Simulation summary

1. O vacancy with added H and F near the interface of nitrided SiO2 on the polar faces of 4H-SiC, 0.9 Å into nitrided a-SiO$_2$ from interface 1 (Si-face 4H-SiC(0001)/SiO$_2$): TASK (remark: one site in one model; one charge is only metastable; the same calculation in HSE06 missed its lab check) transition level above valence band of 4H-SiC (+1/0) -0.99 eV
2. carbon substituted for silicon near the interface of Al$_2$O$_3$ with the (0001) face of 4H-SiC, 3.4 Å into 4H-SiC from interface 1 (Si face, (0001), 4H-SiC/Al$_2$O$_3$), site bonded to 4 C: r²SCAN (remark: one site in one model; one charge is only metastable; the same calculation in HSE06 missed its lab check) transition level above valence band of 4H-SiC (+1/0) -0.50 eV, transition level above valence band of 4H-SiC (0/-1) 3.03 eV, transition level above valence band of 4H-SiC (0/-2) 2.91 eV, transition level above valence band of 4H-SiC (-1/-2) 2.78 eV